DFT results

revTPSS run on Sc₃LaN (Pm3̄m, #221) finished: theoretical bandgap = 0.0 eV
r²SCAN+rVV10 run on ordered TaMoSe₃.₅Te₀.₅ (Pm, #6) finished: theoretical bandgap = 0.0 eV
AM05 run on ordered Sn₀.₂₅Ge₀.₇₅Te (Cm, #8), -1.5% equibiaxial strain in (001) (remark: doubtful: this method may have relaxed the cell to another structure than the given one) finished: E(ε) − E(0) = 1.409 meV per atom, mean biaxial stress (tension positive) = -0.354 GPa
PW91 run on Pb₂ZrTaO₆ (P4/mmm, #123) finished: electronic density of states near the Fermi level (within about 0.2 eV) = 0.330 states/eV per atom
rigid-ion Morse (force field) run on MgNiCr₄O₈ (F4̄3m, #216) finished: min. optical phonon freq. at Γ (imag. as negative) = 161.2 cm^-1
SevenNet-l3i5 (machine-learned potential) run on TaWMoP3 (P-6m2), P-6m2 order with 14% unlike pairs finished: modulus of rigidity (Hill average) = 96.91 GPa, E_VRH = 256.0 GPa, highest Γ-point phonon frequency of the simulation cell = 434.9 cm^-1, energy relative to the P3m1 ordering = 2.728 meV per atom
PBE+D3(BJ) run on L21 AuAgZn₂ finished: electronic density of states near the Fermi level (within about 0.2 eV) = 0.236 states/eV per atom, mean Fermi speed = 14.32 10⁵ m/s
DFT-r2SCAN run on Pt (Im-3m) finished: electronic density of states near the Fermi level (within about 0.2 eV) = 0.913 states/eV per atom, mean Fermi speed = 7.353 10⁵ m/s
DFT-PBEsol run on PbAl₂SnO₆ (R32, #155) (remark: doubtful) finished: electronic density of states near the Fermi level (within about 0.2 eV) = 0.087 states/eV per atom
DFT-PBE run on AsInP₂ (Cm, #8) finished: electronic density of states near the Fermi level (within about 0.4 eV) = 0.108 states/eV per atom
revPBE run on InBN₂ (P4̄m2, #115) finished: elastic constant C13 = 129.9 GPa, elastic constant C33 = 378.3 GPa, elastic constant C44 = 104.7 GPa, polycrystalline Poisson's ratio ν (Hill average) = 0.270, vL (polycrystal) = 7.351 km/s, polycrystalline shear wave velocity = 4.126 km/s
DFT-PBEsol run on BiGaO3 (P63/mmc), at 3 GPa (remark: doubtful) finished: cell length c = 12.03 Å